the aqueous cleavage of the Ga-N bond of Ga(OH)2(H2O)-NHGa(OH)2(H2O) (a cluster model of GaN) by HO2⁻ (keeping its O-O bond), 3 further explicit waters, etchant at 1 mol/L, a path on which the metal first binds the new group by B3LYP-D4/C-PCM (remark: this method missed its lab check; the metal has fewer neighbors than in many solids, so may react far more easily than its film; the metal may hold too few waters; ωB97M-V's barriers on metals are below measured ones; forms with a further bridge, which can be much lower, were left out) -> increase in Gibbs energy at 25 °C across the pair of points setting the barrier in ωB97M-V 76.5 kJ mol⁻¹